Compound  System  Theory  Remark  Result
Rh(hfac)(CO)2* → Rh(CF3C(O)CC(CF3)O)(CO)2* + H* on Rh(111) + 4.5 C2H5/nm²  1.57 nm² cell, hfac: hexafluoroacetylacetonate  harmonic transition-state theory on RPBE//rev-vdW-DF2  the barrier may be too high, as the path starts above the reactants' lowest state; may be too fast, as any rise to the separated fragments isn't counted; the reactant is unbound in this method, so this means little  log10 of the forward rate constant in s⁻¹ (200 °C) -13.3; log10 of the forward rate constant in s⁻¹ (300 °C) -8.9; log10 of the forward rate constant in s⁻¹ (400 °C) -5.7
sapphire (Al2O3)  Ca_Al-Zr_Al pair, charge +1, spin 1/2, about C1 symmetry, nucleus: Ca with 6 O at 2.06 to 2.40 Å, part of the defect, 4.08 Å from the atom with the most spin  DD-PBE0 on HSE06 geometries  -  quadrupole coupling eQVzz/h of ⁴³Ca -5.91 MHz; net spin on the atom (in its Voronoi cell) 0.015 electrons